| Compound | Space group | Case | Theory | Remark | Result |
|---|---|---|---|---|---|
| amorphous In-Ga-O with In:Ga = 1:1 | - | In atom (bonded to 6 O; 3.84 Å from the defect) at an O vacancy holding one H (charge -1; as H on metal; the missing O was bonded to 2 In and 1 Ga; nearest metals Ga at 1.9 Å, In at 2.3 Å, In at 2.5 Å, In at 3.6 Å and Ga at 3.7 Å) | HSE06 on r2SCAN geometries | such values missed their lab check, which had only other elements; a learned potential made the glass; it may ionize in a larger cell; metals trap two of the electrons, and in HSE06 such forms are almost never as stable as charge +1 | quadrupole coupling C_Q of ¹¹⁵In -257 MHz |
| anatase (titania) | - | Ni on the Ti site, charge -2, spin 1, about D2d symmetry, nucleus: Ti with 6 O at 1.86 to 2.03 Å, 2.99 Å from the atom with the most spin, mean of 4 alike | HSE06 | - | net spin on the atom (in its Voronoi cell) 0.001 electrons; net d spin on the atom (in its PAW sphere) 0.001 electrons |
| rhodium interstitial in amorphous Si4O5N2 | - | charge +3, Fermi level at mid-gap, mean over cells' lowest sites | PBEsol on r2SCAN geometries | not checked against measurements; a learned potential made the glass; an electronic state is unsure | solution energy (against bulk Rh) 8.72 eV; solution energy (against a free Rh atom) 2.05 eV |
| bare (001)-oriented monoclinic WO3 surface | - | ordered monolayer of the phosphonic acid C6H2F5O3P (R-PO(OH)2 → RPO3H* + H*, R = pentafluorophenyl, H* on a surface anion), 3.69 molecules per nm², 2 per cell | rev-vdW-DF2 | protons moved, so the layer isn't quite the equation's product | mean number of bonds to the surface 1 per molecule; mean bond length from the molecule's O to the surface's W 2.23 Å |
| a-InGaZnO (In:Ga:Zn = 2:1:3) | - | O atom (bonded to 2 In and 2 Zn; 2.67 Å from the defect) at an O vacancy holding two H (charge 0; as two H on metals; the missing O was bonded to 4 In; nearest metals In at 2.2 Å, In at 2.3 Å, In at 2.4 Å, In at 2.8 Å and Zn at 3.0 Å) | r²SCAN | not checked against measurements; a learned potential made the glass; with the core hole its sign may differ | initial-state O 1s binding-energy shift (relative to its element's mean in the defect-free film) 0.05 eV; initial-state O 1s binding-energy shift (relative to the same atom without the defect) 0.33 eV |
| cubic indium sesquioxide | - | N on the O site, net spin 1 μB at charge 0 and 0 μB at charge -1 | DD-r2SCAN | - | mass-weighted displacement ΔQ between the charge states (0/-1) 2.69 amu^½ Å; largest displacement of an atom between the charge states (0/-1) 0.22 Å |
| beta-Si3N4 (0001) (clean surface) | - | surface Si atom (bonded to 3 N, and to O of the adsorbate; 0.3 Å below the adsorbate-free surface's top heavy atom) beside reacted Mo(CO)6 (split into C5MoO5 (on N and Si) and CO (on N and Si)), coverage 0.67 per nm² | r2SCAN on r2SCAN+rVV10 geometries | the surface is metastable, as it has a lower form; other products may be lower | Bader charge of Si (ground state) 3.06 e; Bader charge of Si (with the core hole, counting its charge) 2.96 e |
| Rh | Fm-3m | cleavage through a sheet of Se on Rh sites in the (111) plane, 4.0 Se per nm² or 1 per 4 primitive cells of the plane, neutral cell, cut between atomic planes 2.19 Å apart, with Se on the relaxed surface after cleaving | r²SCAN | r2SCAN probably overstates the clean faces' magnetism | work function (of the face with Se) 4.94 eV |